{"formula": "bixbyite indium(III) oxide", "case": "nitrogen–hydrogen complex (N_O–H_i), N↑ − N↓ equivalent to 1 μB at q = +1 and 0 μB at q = 0, higher-lying local minimum at q = +1", "xc": "r2SCAN", "remark": "one charge is never the lowest (negative U); such values missed their lab check", "effective vibrational quantum ħΩ at charge +1 along the generalized coordinate Q between charge states +1 and 0 [meV]": 27, "reorganisation energy λ for q = 0, starting at the q = +1 equilibrium geometry [eV]": 0.71, "Huang–Rhys factor in charge state 0, starting from the geometry of charge state +1": 18, "effective vibrational quantum ħΩ at charge 0 along the generalized coordinate Q between charge states +1 and 0 [meV]": 33, "free-to-bound emission linewidth at 0 K (electron capture in charge state +1) [eV]": 0.44}
{"formula": "m-zirconium dioxide", "case": "gallium replacing zirconium (Ga_Zr), N↑ − N↓ equivalent to 2 μB at q = +1 and 1 μB at q = 0, higher-lying local minimum at q = +1", "xc": "DD-r2SCAN", "remark": "the same atoms are lower as another defect; such values missed their lab check", "effective vibrational quantum ħΩ at charge +1 along the generalized coordinate Q between charge states +1 and 0 [meV]": 32, "reorganisation energy λ for q = 0, starting at the q = +1 equilibrium geometry [eV]": 1.32, "Huang–Rhys factor in charge state 0, starting from the geometry of charge state +1": 32, "effective vibrational quantum ħΩ at charge 0 along the generalized coordinate Q between charge states +1 and 0 [meV]": 36, "free-to-bound emission linewidth at 0 K (electron capture in charge state +1) [eV]": 0.58}
{"formula": "zinc-blende gallium arsenide", "case": "vacancy–hydrogen complex (Vac_Ga–H_i), total magnetic moment 2 μB for q = 0 and 1 μB for q = -1", "xc": "HSE06", "remark": "the spin is unsure; such values missed their lab check", "effective vibrational quantum ħΩ at charge 0 along the generalized coordinate Q between charge states 0 and -1 [meV]": 11, "reorganisation energy λ for q = -1, starting at the q = 0 equilibrium geometry [eV]": 0.17, "Huang–Rhys factor in charge state -1, starting from the geometry of charge state 0": 13, "effective vibrational quantum ħΩ at charge -1 along the generalized coordinate Q between charge states 0 and -1 [meV]": 12, "free-to-bound emission linewidth at 0 K (electron capture in charge state 0) [eV]": 0.10}
{"formula": "hexagonal gallium nitride", "case": "phosphorus–scandium complex (P_N–Sc_Ga), total magnetic moment 1 μB for q = +1 and 0 μB for q = 0", "xc": "HSE06", "remark": "the pair isn't bound at some charges; such values missed their lab check", "effective vibrational quantum ħΩ at charge +1 along the generalized coordinate Q between charge states +1 and 0 [meV]": 33, "reorganisation energy λ for q = 0, starting at the q = +1 equilibrium geometry [eV]": 0.56, "Huang–Rhys factor in charge state 0, starting from the geometry of charge state +1": 12, "effective vibrational quantum ħΩ at charge 0 along the generalized coordinate Q between charge states +1 and 0 [meV]": 39, "free-to-bound emission linewidth at 0 K (electron capture in charge state +1) [eV]": 0.41}
{"formula": "monoclinic IGZO", "sg": "P2/m, No. 10", "case": "fluorine–fluorine complex (F_O–F_i), ordered-cation model, O site with local environment Ga×2, Zn×2, mean 1.99 Å, N↑ − N↓ equivalent to 1 μB at q = +1 and 0 μB at q = 0", "xc": "HSE06", "remark": "such values missed their lab check", "effective vibrational quantum ħΩ at charge +1 along the generalized coordinate Q between charge states +1 and 0 [meV]": 22, "reorganisation energy λ for q = 0, starting at the q = +1 equilibrium geometry [eV]": 1.59, "Huang–Rhys factor in charge state 0, starting from the geometry of charge state +1": 46, "effective vibrational quantum ħΩ at charge 0 along the generalized coordinate Q between charge states +1 and 0 [meV]": 31, "free-to-bound emission linewidth at 0 K (electron capture in charge state +1) [eV]": 0.55}
{"formula": "HfZrO4", "sg": "Pc", "case": "N on O's site, on the O site with 1 Hf + 2 Zr neighbours at a mean 2.11 Å, net spin 0 μB at charge +3 and 1 μB at charge +2, in a metastable form at charge +2", "xc": "r2SCAN", "remark": "it has rearranged away from the named sites; one vibration describes it poorly; such values missed their lab check", "effective vibrational quantum ħΩ at charge +3 along the generalized coordinate Q between charge states +3 and +2 [meV]": 65, "Huang–Rhys factor in charge state +2, starting from the geometry of charge state +3": 98, "effective vibrational quantum ħΩ at charge +2 along the generalized coordinate Q between charge states +3 and +2 [meV]": 33}
{"formula": "baddeleyite-type hafnia", "case": "sulfur–vacancy complex (S_O–Vac_O), O sites: CN = 3 to Hf, d_avg = 2.08 Å, and CN = 3 to Hf, d_avg = 2.08 Å, M = 1 μB (q = +3), 0 μB (q = +2), metastable at q = +3", "xc": "r2SCAN", "remark": "it has rearranged away from the named sites; one charge is never the lowest (negative U); such values missed their lab check", "effective vibrational quantum ħΩ at charge +3 along the generalized coordinate Q between charge states +3 and +2 [meV]": 23, "reorganisation energy λ for q = +2, starting at the q = +3 equilibrium geometry [eV]": 1.07, "Huang–Rhys factor in charge state +2, starting from the geometry of charge state +3": 33, "effective vibrational quantum ħΩ at charge +2 along the generalized coordinate Q between charge states +3 and +2 [meV]": 27, "free-to-bound emission linewidth at 0 K (electron capture in charge state +3) [eV]": 0.51}